DFT results

formula	symmetry	theory	energy of formation [eV/atom]
Be4Ti3C5	R-3m	r2SCAN meta-GGA	-0.62
Mg4P6N12Te	P63mc	r2SCAN meta-GGA	-0.78
δ′-LiAl3	Pm-3m	r2SCAN meta-GGA	-0.09
ZnAg2SiTe4	I-42m	r2SCAN+rVV10	-0.16
Ta3Ti4N8	P4332	r2SCAN meta-GGA	-1.60
K3RbO	P63/mmc	DFT (PBEsol)	-0.63
ReW2Hf	Fm-3m	r2SCAN meta-GGA	-0.03
Pt2MgBaO6	C2/m	r2SCAN meta-GGA	-1.69
CdZnGeSe4	I-4	r2SCAN meta-GGA	-0.59
InCsTe2	I4/mcm	r2SCAN+rVV10	-0.92
Ga2ScO4	C2/m	HSE06 hybrid DFT	-2.51
GdWN3	Pna21	r2SCAN meta-GGA	-1.16
KDy2CuO4	P63/mmc	r2SCAN+U	-2.90
Ti3MnZnMgO8	R3m	r2SCAN meta-GGA	-2.81
WYBaRbO6	F-43m	r2SCAN meta-GGA	-2.98
FeTaB	P-62m	r2SCAN meta-GGA	-0.56